DFT results

## C2H6Zn [P2_1/c]
rVV10 results
E_f: -0.10 eV per atom

## ReNb2S3Se3 [P3m1]
r²SCAN-L results
remark: doubtful: it includes the strain energy of another functional's geometry
E_f: -0.72 eV per atom

## Sc2TiZnN (scandium titanium zinc nitride) [P4/mmm]
MS-B86bl results
E_f: -0.89 eV per atom

## Ga2CS [I-42d]
DFT (PBEsol) results
E_f: -0.19 eV per atom

## FeNbF6 [Fm-3m], spins ferromagnetic
DFT (PBEsol) results
E_f: -2.58 eV per atom

## intermetallic Ta3Co3Al2 [R32]
N12 results
E_f: -0.23 eV per atom

## YAgAl [P63/mmc]
PET-OMat-S (machine-learned potential) results
E_f: -0.41 eV per atom

## GaAl4Sb5 (gallium aluminum antimonide) [I-4m2]
DFT (PBEsol) results
E_f: -0.11 eV per atom